DFT results

amorphous InGaZnO_x (In/Ga/Zn molar ratio 3/1/1), Ga atom (with a share of the trapped electrons; neighbours O at 1.90, 1.91, 2.09 and 2.21 Å; nearest metal In at 2.65 Å; 1.59 Å from the defect) at an O vacancy (charge 0; the missing O was bonded to 1 In and 2 Ga; nearest metals In at 1.5 Å, Ga at 1.6 Å, Ga at 2.4 Å, Zn at 2.7 Å and In at 3.4 Å) by r2SCAN (remark: a learned potential made the glass) -> Δn$_{s}$ in the atomic sphere relative to the same atom without the defect 0.07
amorphous InGaZnO_x (In/Ga/Zn molar ratio 3/2/1), Ga atom (with a share of the trapped electrons; neighbours O at 1.88, 1.93 and 2.02 Å; nearest metal Zn at 2.65 Å; 1.6 Å from the defect) at an O vacancy (charge 0; the missing O was bonded to 1 In, 1 Ga and 1 Zn; nearest metals Zn at 1.6 Å, Ga at 1.6 Å, In at 2.2 Å, Ga at 3.2 Å and Ga at 3.7 Å) by r2SCAN (remark: a learned potential made the glass) -> Δn$_{s}$ in the atomic sphere relative to the same atom without the defect 0.08
amorphous ternary oxide containing gallium and zinc in a mole ratio of 5 to 1, Ga atom (with a share of the trapped electrons; neighbours O at 1.85, 1.91 and 1.97 Å; nearest metal Zn at 2.51 Å; 4.21 Å from the defect) at interstitial H (charge -1; as a hydroxyl; nearest metals Ga at 2.4 Å, Ga at 2.6 Å, Zn at 2.6 Å, Ga at 2.7 Å and Zn at 2.9 Å) by r2SCAN (remark: a learned potential made the glass; metals trap two of the electrons; includes a lasting rearrangement of the glass) -> Δn$_{s}$ in the atomic sphere relative to the same atom without the defect 0.11
amorphous In-Ga-Zn oxide (In:Ga:Zn = 10:1:1), In atom (with a share of the trapped electrons; neighbours O at 2.17, 2.20, 2.25 and 2.27 Å; nearest metal In at 2.98 Å; 1.91 Å from the defect) at an O vacancy holding one H (charge -1; as H on metal; the missing O was bonded to 4 In; nearest metals In at 1.7 Å, In at 1.9 Å, In at 2.6 Å, In at 2.6 Å and In at 4.0 Å) by r2SCAN (remark: a learned potential made the glass; it may ionize in a larger cell; metals trap two of the electrons, and in HSE06 such forms are almost never as stable as charge +1) -> Δn$_{s}$ in the atomic sphere relative to the same atom without the defect 0.07
amorphous ternary oxide containing indium and zinc in a mole ratio of 1 to 3, Zn atom (with a share of the trapped electrons; neighbours O at 1.90 and 2.05 Å; nearest metal Zn at 2.45 Å; 1.75 Å from the defect) at an O vacancy (charge 0; the missing O was bonded to 1 In and 3 Zn; nearest metals Zn at 1.8 Å, Zn at 1.9 Å, In at 2.2 Å, Zn at 2.8 Å and Zn at 3.4 Å) by r2SCAN (remark: a learned potential made the glass) -> Δn$_{s}$ in the atomic sphere relative to the same atom without the defect 0.11
amorphous Ga-Zn oxide (Ga:Zn = 1:5), Zn atom (with a share of the trapped electrons; neighbours O at 1.99, 2.00 and 2.19 Å; nearest metal Ga at 2.44 Å; 1.75 Å from the defect) at an O vacancy (charge 0; the missing O was bonded to 1 Ga and 3 Zn; nearest metals Ga at 1.6 Å, Zn at 1.7 Å, Zn at 2.6 Å, Zn at 2.8 Å and Ga at 3.2 Å) by r2SCAN (remark: a learned potential made the glass) -> Δn$_{s}$ in the atomic sphere relative to the same atom without the defect 0.08
amorphous ternary oxide containing indium and zinc in a mole ratio of 1 to 2, Zn atom (with a share of the trapped electrons; neighbours O at 1.97, 1.97 and 2.22 Å; nearest metal Zn at 2.36 Å; 2.2 Å from the defect) at interstitial H (charge -1; as a hydroxyl; nearest metals Zn at 2.2 Å, Zn at 2.5 Å, Zn at 2.6 Å, In at 2.8 Å and In at 2.9 Å) by r2SCAN (remark: a learned potential made the glass; it may ionize in a larger cell; metals trap two of the electrons, and in HSE06 such forms are almost never as stable as charge +1) -> Δn$_{s}$ in the atomic sphere relative to the same atom without the defect 0.09
low-density amorphous InGaZnO$_{4}$ (5.53 g/cm³), In atom (with a share of the trapped electrons; neighbours O at 2.11, 2.13, 2.38 and 2.56 Å; nearest metal In at 2.81 Å; 1.45 Å from the defect) at an O vacancy with one H 2.2 Å away (charge -1; as H on metal; the missing O was bonded to 2 In and 1 Ga; the metals nearest to the vacant site are In at 1.4 Å, In at 1.9 Å, Ga at 2.9 Å, Zn at 3.0 Å and Ga at 3.1 Å) by r2SCAN (remark: a learned potential made the glass; it may ionize in a larger cell; metals trap two of the electrons, and in HSE06 such forms are almost never as stable as charge +1) -> Δn$_{s}$ in the atomic sphere relative to the same atom without the defect 0.22
amorphous In-Ga-Zn oxide (In:Ga:Zn = 2:1:2), Zn atom (with a share of the trapped electrons; neighbours O at 1.95 and 2.05 Å; H at 1.69 Å; nearest metal In at 2.54 Å; 1.69 Å from the defect) at an O vacancy with one H 2.2 Å away (charge -1; as H on metal; the missing O was bonded to 2 In and 1 Zn; the metals nearest to the vacant site are Zn at 1.7 Å, In at 2.0 Å, In at 2.4 Å, Zn at 2.9 Å and Ga at 3.5 Å) by r2SCAN (remark: a learned potential made the glass; metals trap two of the electrons, and in HSE06 such forms are almost never as stable as charge +1) -> Δn$_{s}$ in the atomic sphere relative to the same atom without the defect 0.10
amorphous ternary oxide containing indium and gallium in a mole ratio of 1 to 2, In atom (with a share of the trapped electrons; neighbours O at 2.13, 2.18, 2.23, 2.25 and 2.55 Å; nearest metal In at 2.86 Å; 4.11 Å from the defect) at an O vacancy holding one H (charge -1; as H on metal; the missing O was bonded to 3 Ga; nearest metals Ga at 1.9 Å, Ga at 2.1 Å, Ga at 2.4 Å, Ga at 2.7 Å and Ga at 3.4 Å) by r2SCAN (remark: a learned potential made the glass; it may ionize in a larger cell; metals trap two of the electrons, and in HSE06 such forms are almost never as stable as charge +1) -> Δn$_{s}$ in the atomic sphere relative to the same atom without the defect 0.08
amorphous Ga-Zn oxide (Ga:Zn = 1:1), Ga atom (with a share of the trapped electrons; neighbours O at 1.82 and 1.89 Å; nearest metal Ga at 2.43 Å; 1.2 Å from the defect) at an O vacancy (charge 0; the missing O was bonded to 2 Ga and 1 Zn; nearest metals Ga at 1.2 Å, Ga at 1.7 Å, Zn at 2.7 Å, Ga at 3.1 Å and Zn at 3.3 Å) by r2SCAN (remark: a learned potential made the glass) -> Δn$_{s}$ in the atomic sphere relative to the same atom without the defect 0.20
amorphous In-Ga-Zn oxide (In:Ga:Zn = 5:1:6), In atom (with a share of the trapped electrons; neighbours O at 2.06, 2.17, 2.35 and 2.48 Å; nearest metal In at 2.73 Å; 4.89 Å from the defect) at interstitial H (charge -1; as a hydroxyl; nearest metals Zn at 2.6 Å, In at 2.7 Å, Ga at 2.8 Å, Zn at 2.8 Å and In at 2.8 Å) by r2SCAN (remark: a learned potential made the glass; it may ionize in a larger cell; metals trap two of the electrons, and in HSE06 such forms are almost never as stable as charge +1) -> Δn$_{s}$ in the atomic sphere relative to the same atom without the defect 0.12